Computed values

crystal, symmetry, system, method, remark, result, experiment
Mg5 Se4 Te1, No. 71, -, GGA-PBEsol, -, V/N 21.3 Å³/atom, -
Hf1 S8 Sn1 Ti2, No. 156, at 1 GPa, HSE06+D3, -, V/N 20.7 Å³/atom, -
Ir1 Rh1 V3, No. 63, -, GGA-PBEsol, -, density of states N(E) averaged over approximately EF ± 0.4 eV 1.002 states/eV per atom; energy difference ΔE with respect to the Cmmm ordered configuration 0.010 meV per atom, -
Pb2 Sr1 Te3, No. 164, -, HSE, -, elastic stiffness constant C33 59.31 GPa; elastic stiffness constant C44 35.77 GPa; VRH Poisson's ratio 0.250; vL (polycrystal) 3.212 km/s; polycrystalline transverse sound velocity 1.854 km/s; Debye temperature derived from elastic moduli 186.1 K, -
Hg1 S2 Zn1, No. 11, -, HSE, -, calculated E_gap 1.74 eV, -
Ag3 Ba2 Sn4 Zn1, No. 115, -, PET-OMat-S (machine-learned potential), -, bulk modulus 47 GPa, -
Hg4 Se3 Te1, No. 160, -, r²SCAN, -, calculated E_gap 0.00 eV, -
SiO2, I41/amd, -1% uniaxial strain along [100], non-SCC DFTB (tight binding), -, energy relative to the unstrained structure 0.665 meV per atom; uniaxial stress (tension positive) -1.113 GPa, -
zinc germanium diarsenide (ZnGeAs2), No. 115, -, GGA-PBEsol, -, elastic stiffness constant C33 103.7 GPa; elastic stiffness constant C44 49.14 GPa; VRH Poisson's ratio 0.269; vL (polycrystal) 4.708 km/s; polycrystalline transverse sound velocity 2.646 km/s; Debye temperature derived from elastic moduli 310.7 K, "ZnGeAs2 (I-42d): transverse speed of sound 2.73 km/s, Debye temperature 263 K (from elastic constants)"
CuCNO, P63mc, -, SCAN+rVV10, -, photon energy at which the absorption coefficient reaches 10 μm⁻¹ 3.388 eV; reflectance (589 nm) 13.54 %; refractive index n (λ = 589 nm) 2.164; extinction coefficient at 589 nm 0.002; refractive index n (λ = 193 nm) 1.782; extinction coefficient at 193 nm 0.981, -
diphosphorus trisulfide (P2S3), No. 14, -, rev-vdW-DF2, -, V/N 22.0 Å³/atom, -
hcp elemental iron, No. 194, spins parallel, r²SCAN, doubtful: it relaxed to a cell whose proportions differ from the given one's by over 8%, magnetic moment per atom 2.77 Bohr magnetons per atom, Fe (Im-3m): saturation moment per atom 2.22 μB (from saturation magnetisation)
Al1 Ga1 Nb6, No. 200, -, HSE, -, calculated E_gap 0.00 eV, -
Hf1 Mn1 Sb1, No. 129, on the lattice of TiMnSb, PBEsol+DMFT, -, largest lasting magnetic moment of any d shell in the paramagnetic regime 0.341 Bohr magnetons; maximum equal-time d-shell moment 1.899 Bohr magnetons; quasiparticle mass enhancement 1.354, -
Ag2 Al1 Ti1, No. 123, -, v2-sregTM, -, density of states N(E) averaged over approximately EF ± 0.2 eV 0.546 states/eV per atom; average Fermi velocity 5.542 10⁵ m/s; maximum site-projected spin moment 0.756 Bohr magnetons, -
As2 H4 Yb1, No. 141, -, MACE-MPA-0 (machine-learned potential), -, V/N 16.9 Å³/atom, -
C1 Ge4 Si7, No. 156, +1.5% biaxial strain in the (0001) plane, r2SCAN+SOC, -, energy relative to the unstrained structure 5.690 meV per atom; average in-plane stress (σxx + σyy)/2 (tensile > 0) 3.067 GPa, -
Co6 Fe5 Ga1, No. 65, -, vdW-DF-cx, -, magnetic moment per atom 1.91 Bohr magnetons per atom, -
lithium silicofluoride (Li2SiF6), No. 150, on the lattice of Li2GeF6, GGA-PBEsol, without LO-TO splitting, highest optical phonon frequency at Γ 768 cm⁻¹, -
C8H18N2Se4, No. 12, -, SevenNet-0+D3(BJ) (machine-learned potential), doubtful: it relaxed to a cell whose proportions differ from the given one's by over 8%, formation energy per atom -0.16 eV atom⁻¹, -
Ba1 Cr1 O6 Sn1 Sr1, No. 216, -3% biaxial strain in the (001) plane, HSE, -, maximum site-projected spin moment 1.943 Bohr magnetons, -
Nb2 S4 Se2 W1, No. 156, "+4.5% biaxial strain in the (0001) plane, other dimensions held", r2SCAN+D3(BJ), -, average distance from each atom to its closest neighbor 2.528 angstrom; minimum distance from W to its nearest neighbors 2.568 angstrom; longest W–neighbour distance in the first coordination sphere 2.569 angstrom, -
Ta5Nb4, Fmmm, -2.25% uniaxial strain along [010], GGA-PBEsol, -, V/N 17.5 Å³/atom, -
Ir4 Pt3, No. 44, -, PET-OMat-S (machine-learned potential), -, formation energy per atom 0.05 eV atom⁻¹, -